Simulation summary

PET-OMAD-S (machine-learned potential) gives tetragonal Ge1 In2 N4 Zn1 [I-4, tetragonal] an energy of formation of -0.15 eV/atom.
PBEsol gives Hf4SnC2As [P-6m2] an energy of formation of -0.95 eV/atom.
PBEsol gives monoclinic B8 Cr1 Fe1 [P2/m, monoclinic] an energy of formation of -0.29 eV/atom.
r2SCAN+D3(BJ) predicts that tetragonal ordered Cs<sub>1.5</sub>Rb<sub>0.5</sub>Te [P-4m2, tetragonal] has an energy of formation of -1.23 eV/atom.
r²SCAN gives tetragonal Cu1 Ni1 Zn2 [P4/mmm, tetragonal] an energy of formation of -0.17 eV/atom.
PBEsol gives monoclinic Hg2 S2 Se1 Te1 Zn2 [Pm, monoclinic] an energy of formation of -0.36 eV/atom.
PBEsol predicts that tetragonal B2 Eu1 [I4/mmm, tetragonal] (remark: not the ground state) has an energy of formation of 0.68 eV/atom.
r2SCAN+rVV10 predicts that orthorhombic Hf2 O6 Pb1 Sr1 [Imm2, orthorhombic] has an energy of formation of -3.26 eV/atom.
r2SCAN-L gives tetragonal Ga4 Mg1 V2 [I4/mmm, tetragonal] an energy of formation of -0.16 eV/atom.
rVV10 predicts that rhombohedral As2 Ge1 S1 Te3 [R3m, rhombohedral] has an energy of formation of -0.08 eV/atom.
TPSS gives orthorhombic Bi2 Ga3 In1 P2 [Amm2, orthorhombic] (remark: doubtful: it includes the strain energy of another functional's geometry) an energy of formation of -0.02 eV/atom.
PBEsol gives tetragonal K5 P1 S1 [P4/mmm, tetragonal] an energy of formation of -0.56 eV/atom.
SOGGA gives tetragonal Fe1 Ti4 [I4/m, tetragonal] an energy of formation of -0.17 eV/atom.
r²SCAN gives monoclinic Hg1 Mn1 Se1 Te1 [Cm, monoclinic] an energy of formation of -0.47 eV/atom.
WC predicts that cubic F6 Ir1 K2 Na1 [Fm-3m, cubic] (remark: doubtful: it includes the strain energy of another functional's geometry) has an energy of formation of -2.29 eV/atom.
PBEsol gives rhombohedral Al1 In3 N7 Sc3 [R3m, rhombohedral] an energy of formation of -0.94 eV/atom.
HSE06 predicts that rhombohedral Bi1 Cs1 F6 Rb2 [R3, rhombohedral] has an energy of formation of -2.69 eV/atom.
PBEsol gives rhombohedral Hf1 Mo1 P3 Ta1 [R3, rhombohedral] an energy of formation of -1.01 eV/atom.
r2SCAN+SOC gives tetragonal Ge1 Ta1 Y1 [P4/nmm, tetragonal] an energy of formation of -0.68 eV/atom.
LDA gives TiZrGe [P4/nmm] (remark: doubtful: it includes the strain energy of another functional's geometry) an energy of formation of -0.50 eV/atom.
PET-OMat-S (machine-learned potential) gives rhombohedral As5 B1 In4 [R3m, rhombohedral] an energy of formation of 0.03 eV/atom.
HSE06 predicts that cubic Al1 Cu1 Hf1 Zn1 [F-43m, cubic] has an energy of formation of -0.18 eV/atom.
PBEsol gives orthorhombic Ru1 Zr3 [Immm, orthorhombic] an energy of formation of -0.30 eV/atom.
SevenNet-l3i5 (machine-learned potential) gives hexagonal Ge1 Ni2 [P6<sub>3</sub>/mmc, hexagonal] an energy of formation of -0.30 eV/atom. In the lab, Ge1 Ni2 (Pnma) shows a formation enthalpy of -26.3 kcal/mol, or -0.38 eV/atom (298 K).